We ran PBEsol on cobalt [P6₃/mmc, no. 194] (tensile loading in the [101̄1] direction, uniaxial stress state) and found that its shortest Co–Co bond length at peak stress among bonds present in the unstrained crystal is 2.39 Å and its length of the longest original Co–Co bond at the stress maximum is 2.66 Å.